rev-vdW-DF2 predicts that PH adsorbed on Co/Si-terminated CoSi2(110) has a shortest interfacial P–Co bond, adsorbate P to surface Co of 2.34 Å, a shortest interfacial P–Si bond, adsorbate P to surface Si of 2.39 Å and a r(P–H) within the adsorbate of 1.44 Å.